r²SCAN+rVV10 predicts that La4GaAsSe2 (P2/m) has a N_5d(E_F) of La in states/(eV·La atom) of 0.33, a N_4f(E_F) of La in states/(eV·La atom) of 0.046, a N_4s(E_F) of Ga in states/(eV·Ga atom) of 0.001, a N_4p(E_F) of Ga in states/(eV·Ga atom) of 0.57, a N_4s(E_F) of As in states/(eV·As atom) of 0.001 and a N_4p(E_F) of As in states/(eV·As atom) of 0.046.
r²SCAN+rVV10 gives La4GeBi2Se (P2/m) a N_4p(E_F) of Se in states/(eV·Se atom) of 0.011.